the (101) CoCu2Br4 surface in I-42m, No. 121 (thickness t = 14.8 Å) was studied in r2SCAN+rVV10, where its net magnetic moment μ equals 0.43 μ_B/atom.

Within DFT-LDA, RuBaTeO6 in P312, No. 149 is found to have a net magnetic moment μ of 0.22 μ_B/atom.

Within HSE06 hybrid DFT, the (001) face of gadolinium disulfide (GdS2) in P21/c, No. 14 (thickness t = 7.8 Å) is found to have a net magnetic moment μ of 2.33 μ_B/atom.

The (110) surface of PuSb2 in Cmce (8.6 Å film) was studied in rVV10, where its net magnetic moment μ equals 1.78 μ_B/atom.

A (10-10) thin film of VRbBr3 (thickness ≈ 13 Å) was studied in HSE06 hybrid DFT, where its net magnetic moment μ equals 0.60 μ_B/atom.

Within r2SCAN meta-GGA, Co6CrMn2Ge3 in C2/m, No. 12 is found to have a net magnetic moment μ of 1.17 μ_B/atom.

The (001) face of dicesium plutonyl tetrachloride (Cs2PuO2Cl4) in C2/m, No. 12 (thickness t = 5.9 Å) was studied in LDA+U, where its net magnetic moment μ equals 0.22 μ_B/atom.

Within r2SCAN meta-GGA, the (001) surface of RhNi4 in I4/mmm (8.7 Å film) is found to have a net magnetic moment μ of 0.80 μ_B/atom.